At the r²SCAN+rVV10 level, an extra hydrogen atom in an interstitial position near the boundary between Al2O3 (amorphous) and MoS2 (monolayer) (depth 0.4 Å in 1L-MoS2 (from interface 1), 1 O neighbours at q = +1, 1 S neighbours at q = -1) (remark: one site in one model; one charge is only metastable; includes a wider rearrangement of the stack; its depth differs with its charge; the same calculation in HSE06 missed its lab check) shows a (+1/0) charge transition level above the VBM of monolayer MoS2 of 3.58 eV.